Computed values

CuGaSr₂ in R3m, Ca replacing Sr (site 1 of 2), 1 out of 14 by r2SCAN+D3(BJ)-ATM (remark: doubtful: it includes the strain energy of another functional's geometry) → substitutional energy -0.03 eV
InNTi₂ MAX phase, Nb replacing Ti, 1 out of 16 by r2SCAN → substitutional energy 0.96 eV
CaNRh in P4/mmm, F replacing N, 1 out of 8 by SevenNet-l3i5 (machine-learned potential) → substitutional energy -2.00 eV
MnNbRuTi in P4mm, Re replacing Mn, 1 out of 8 by PBEsol → substitutional energy -0.11 eV
Cu2Sb-type MnAlGe in P4/nmm, Cr substituting for Mn, 1 in 8 by r2SCAN → substitutional energy 0.18 eV
Pt₈V in I4/mmm, Ge replacing Pt (next to 10 Pt and 2 V), 1 out of 24 by r2SCAN (remark: doubtful: it includes the strain energy of another functional's geometry) → substitutional energy -0.30 eV
RhRu₃Y₄ in P4/mmm, Ag replacing Ru (site 2 of 3), 1 out of 12 by SCAN+rVV10 (remark: doubtful: it includes the strain energy of another functional's geometry) → substitutional energy -0.61 eV
AgCa₂Ni₃Sb₄ in P4̄m2, Au replacing Ag, 1 out of 4 by r2SCAN → substitutional energy -0.26 eV
RhSn2 in I4/mcm, Cd substituting for Sn, 1 in 16 by N12 (remark: doubtful: it includes the strain energy of another functional's geometry) → substitutional energy 0.62 eV
NiSnY in P31m, As replacing Sn, 1 out of 9 by r2SCAN+rVV10+SOC (remark: doubtful: it includes the strain energy of another functional's geometry) → substitutional energy -0.32 eV
SrAgVO4 in P21/m, Ti substituting for V, 1 in 4 by HSE06 → substitutional energy 1.00 eV
Mg2InBi in Pmmn, Cd substituting for In, 1 in 8 by PBEsol (remark: doubtful) → substitutional energy 0.09 eV
La₃Ru in Pnma, Au replacing Ru, 1 out of 8 by PBEsol → substitutional energy -0.85 eV
r-Al₂Ti, Zr replacing Ti, 1 out of 8 by HSE06 (remark: doubtful: it includes the strain energy of another functional's geometry) → substitutional energy -0.15 eV
SnGeSe2, As substituting for Se (next to 2 Ge and 1 Sn) in a sheet, 1 in 16 by SG4 → substitutional energy 1.21 eV
WV2IrO8 in Imm2, In substituting for V (site 2 of 2), 1 in 6 by PBEsol → substitutional energy 3.07 eV